| compound | system | method | smaller reactive Ru-C separation at the transition state [Å] | longer reacting Ru-C distance at the transition state [Å] |
|---|---|---|---|---|
| bare Ru(0001) surface | reaction Ru(chd)(CO)3 → Ru(chd)(CO)2* + CO* (Ru(chd)(CO)3 = tricarbonyl(1,3-cyclohexadiene)ruthenium) at a full inhibitor layer of aniline (bound by aniline → C6H6N* + ½ H2; 1.9 per nm²), less one molecule per cell,, lateral cell area: 1.57 nm² | r2SCAN+rVV10 | 1.91 | 2.65 |